[DFT (r2SCAN)] GaSb (F-43m) with Al replacing 3.12% of the Ga atoms (5.5×10²⁰ cm⁻³), periodically repeated neutral impurity, at the pure host's r2SCAN+rVV10 lattice constants, SOC not included (remark: not checked against measurements): energy of the conduction valley at L relative to the band edge (undoped host) = 0.194 eV, change on doping in the energy of the conduction valley at L relative to the band edge = -0.023 eV, energy of the conduction valley at 0.81 of the way from Γ to X relative to the band edge (undoped host) = 0.557 eV, change on doping in the energy of the conduction valley at 0.81 of the way from Γ to X relative to the band edge = -0.038 eV
[TASK on r2SCAN geometries] ZnTe (F-43m) with Ga replacing 1.56% of the Zn atoms (2.8×10²⁰ cm⁻³), periodically repeated neutral impurity, at the pure host's r2SCAN+rVV10 lattice constants, SOC not included (remark: not checked against measurements): energy of the conduction valley at L relative to the band edge (undoped host) = 0.262 eV, change on doping in the energy of the conduction valley at L relative to the band edge = -0.015 eV
[HSE06 on r2SCAN geometries] Be-doped SiGe (F-43m, 6.25% of Si sites substituted, 1.5×10²¹ cm⁻³), periodically doped ordered alloy, neutral impurities, r2SCAN cell parameters from before doping, excluding SOC (remark: not checked against measurements): energy of the conduction valley at L relative to the band edge (undoped host) = 0.426 eV, change on doping in the energy of the conduction valley at L relative to the band edge = 0.041 eV